Computed values

Compound & Symmetry & Case & Theory & Isotropic ¹¹B hyperfine coupling constant [MHz] & b(¹¹B) (A∥ = a + 2b) [MHz] & C$_Q$(¹¹B) [MHz] & Local spin population from Voronoi analysis [electrons] \\
\hline
boron nitride & F$\bar{4}$3m & copper incorporated on the boron sublattice, charge 0, spin 1, about C2v symmetry, nucleus: B with 4 N at 1.53 to 1.57 Å, 2.65 Å from the atom with the most spin, mean of 4 alike & DD-PBE0 on HSE06 geometries & -5.57 & 0.98 & -0.21 & -0.003 \\